Simulation summary

Task: estimate the r2SCAN+rVV10 with HSE06 band edges + a hydrogenic model with r2SCAN's band mass result for an Y dopant on a Ge site in ordered GeSe0.25S0.75 [P-1] (ordered alloy, 2i site, 3 S neighbors at 2.44 Å on average, most favorable growth conditions for the defect, Δμ_Y = -5.18 eV, Δμ_Ge = 0 eV relative to the elements) (remark: not converged with the cell's size; not checked against measurements).
Answer: E_form at the VBM (q = 0) 1.99 eV

Task: estimate the RPBE on rescaled r2SCAN geometries result for the Al-F complex (substitutional Al and off-center substitutional F on two Ir sites) in Ir [Fm-3m] (108-site cell, d_pair = 4.41 Å, site-to-site distance 4.72 Å, 1 host neighbor in common, CN(F–Ir) = 3) (remark: the same calculation in r2SCAN missed its lab check on indium's pairs in Cu and Ag; may include binding to the vacancy beside F).
Answer: binding energy (positive for attraction) 0.054 eV

Task: estimate the DD-PBE0 on HSE06 geometries result for a Ge dopant on a Si site paired with a B dopant on a Si site in beta-Si3N4 (charge 0, spin 1/2, about Cs symmetry, nucleus: N with 3 Si at 1.74 to 1.75 Å, 2.81 Å from the atom with the most spin, mean of 2 alike).
Answer: isotropic part of the nitrogen-14 hyperfine tensor 5.63 MHz, ¹⁴N anisotropic hyperfine constant b (A∥ = a + 2b) 4.63 MHz, ¹⁴N NQCC -1.53 MHz and spin-up minus spin-down electron count in the atom's Voronoi cell 0.079 electrons

Q: What does PBEsol on HSE06 geometries give for a Rh dopant on a Zr site in baddeleyite (ZrO2) (charge +1, spin 1, about C1 symmetry, nucleus: Zr with 7 O at 2.03 to 2.32 Å, 3.45 Å from the atom with the most spin) (remark: hardly checked against measurements for such a metal; the isotropic part is numerically unsure by about 3 MHz; the isotropic part lacks core polarization)?
A: The isotropic component of the ⁹¹Zr hyperfine tensor is -4.98 MHz.

Task: estimate the RPBE//rev-vdW-DF2 result for SiH3SiH2 on the Si-terminated IrSi(011) surface (axes b < a < c) with a precoverage of 5.1 F per nm² (surface cell area 1.57 nm²) (remark: the same calculation in rev-vdW-DF2 missed its lab check on clean surfaces; a bond is so stretched that an adsorbate may be little more than its pieces).
Answer: ΔE_form (ref. SiH4(g) and H2(g)) -0.71 eV

Q: What does harmonic transition-state theory on r2SCAN+rVV10//rev-vdW-DF2 give for the dissociation of adsorbed cyclo[C(CH3)(SiCl)CHCHCHCH] into adsorbed MeCp and SiCl on the Si-terminated (011) surface of PtSi (lattice parameters b < a < c) (remark: the same calculation in rev-vdW-DF2 missed its lab check on barriers; the surface itself rearranges)?
A: The log₁₀ of the forward rate constant kf (s⁻¹) at 200 °C is 6.9, the log₁₀ of the forward rate constant kf (s⁻¹) at 300 °C is 8.1 and the log₁₀ of the forward rate constant kf (s⁻¹) at 400 °C is 8.9.

Q: What does binary-encounter-Bethe (BEB) theory on G0W0 levels//ωB97X-D3(BJ) give for gaseous HCl (name: hydrogen chloride) (remark: not checked against measurements)?
A: The Maxwellian EII rate coefficient at kT_e = 2 eV is 4.9e-17 m³/s, the Maxwellian EII rate coefficient at kT_e = 3 eV is 5.6e-16 m³/s, the Maxwellian EII rate coefficient at kT_e = 5 eV is 4.4e-15 m³/s and the Maxwellian EII rate coefficient at kT_e = 10 eV is 2.6e-14 m³/s.

Q: What does hybrid DFT (HSE06) give for an O vacancy holding one H in amorphous In-Hf oxide (In:Hf = 5:1) (mean over 5 sites with 4 In around the site) (remark: a learned potential made the glass; not checked against measurements)?
A: The ΔE_fill per H from H2 gas, empty vacancy q = +2, filled vacancy q = +1, EF at CBM (negative = energetically favourable) is -0.08 eV.